First-principles data

Compound; Symmetry; Case; Theory; Remark; Result
Al2In2SnO8; No. 12; -; MS0; doubtful; hole conductivity effective mass (directional harmonic mean) 4.007 m₀
LiInO2; No. 122; -; r²SCAN; -; "hole conductivity effective mass (directional harmonic mean) 0.929 m₀; ω_max(Γ) of the simulation cell 613.4 cm^-1"
ordered Mg0.4Hg0.6Te; No. 119; -; HLE16; -; hole conductivity effective mass (directional harmonic mean) 0.278 m₀
Sn2HfSiO8; Cmmm; -; r²SCAN; -; hole conductivity effective mass (directional harmonic mean) 1.801 m₀
TiGeO4; No. 119; (001) in-plane biaxial strain of -2.4%; rev-vdW-DF2; doubtful; hole conductivity effective mass (directional harmonic mean) 2.575 m₀
Mg4ZnO5; R3m; -; r²SCAN; -; hole conductivity effective mass (directional harmonic mean) 1.101 m₀
LiZn2GaS4; I-42m; -; GGA-PBEsol; -; "hole conductivity effective mass (directional harmonic mean) 0.516 m₀; polycrystalline shear modulus in the Voigt-Reuss-Hill approximation 28.15 GPa; E_VRH 73.42 GPa; C11 85.05 GPa; C12 48.28 GPa"
LiCuGa2Se4; No. 121; -; AM05; -; hole conductivity effective mass (directional harmonic mean) 0.363 m₀